Calculated properties

Au4Ti11Zn9 [Cmmm, orthorhombic] / r²SCAN / volume 16 Å³ per atom
CrN2Se2 [C2/m, monoclinic] / r²SCAN+rVV10 / volume 20 Å³ per atom